According to HISS, F in an interstitial position (F_i) in monoclinic HfO2 (μ_tot(q = 0) = 1 μB, μ_tot(q = -1) = 0 μB, q = 0 in a metastable atomic configuration) has a ΔQ (0/-1) of 3.66 amu^½ Å and a maximum displacement of any atom between the q = 0 and q = -1 geometries of 0.25 Å.